Calculated properties

We ran ωB97M-V/SMD//B3LYP-D4 with 12 explicit outer waters on the monocation [Ru(HO2)(OH)(H2O)4]⁺ in water solution (octahedral, doublet, ligand bound by 1 O, protonated at O; ligand, in any protonation state: peroxide) and found that its net intrinsic atomic orbital charge of the outer-sphere water molecules is 0.32 e.